| Crystal | Symmetry | Theory | Mixing energy relative to GaAs and GaSb in the P63mc structure [meV/atom] |
|---|---|---|---|
| Ga$_{4}$SbAs$_{3}$ | Cm | DFT-r2SCAN | 29.75 |